Compound; Space group; Method; Remark; Maximum zone-center phonon frequency (no LO-TO splitting) [cm-1]
Pt9Al2Ga; P-3m1; HSE06 hybrid DFT; without LO-TO splitting; 236
Li2BeGeSe4; I-4; GGA-PBEsol; without LO-TO splitting; 494
AsSeBr; P63mc; r2SCAN+D3(BJ); without LO-TO splitting; 272
B2PSb; R3m; DFT-LDA; without LO-TO splitting; 791